DFT results

Within optB86b-vdW, CuAgNb₂O₆ (space group P2₁) (remark: doubtful: it includes the strain energy of another functional's geometry) is found to have an energy of mixing from CuNbO3 and AgNbO3 in the P21/c structure of 20.75 meV/atom.